Calculated properties

compound & space group & case & method & result \\
\hline
GdB2 & P6/mmm & - & PBEsol+SOC & DOS within ~0.2 eV of E_F 0.505 states/eV per atom; largest atomic spin magnetic moment 6.810 μ_B; maximum absolute m_orb over all atomic sites 0.009 μ_B \\
(010) Mg2FeGa3 surface & Cmcm, No. 63 & d_slab = 8.5 Å & DFT-PBEsol & DOS within ~0.2 eV of E_F 0.551 states/eV per atom; largest atomic spin magnetic moment 2.055 μ_B \\
ScAu2Si & Cmcm, No. 63 & - & r²SCAN+SOC & DOS within ~0.2 eV of E_F 0.363 states/eV per atom \\
(10-10) V4In2CN surface & P-3m1, No. 164 & d_slab = 12.9 Å & DFT-PBEsol & DOS within ~0.2 eV of E_F 0.777 states/eV per atom; spin polarisation in the vicinity of the Fermi level 3.37 %; largest atomic spin magnetic moment 0.734 μ_B \\